We ran MS-PBEl on Pb4Cd2TeSSe4 (C2) and found that its E_mix (ref. Pb2CdSSe2 and Pb2CdTeSe2, both Imm2) is -0.183 meV/atom.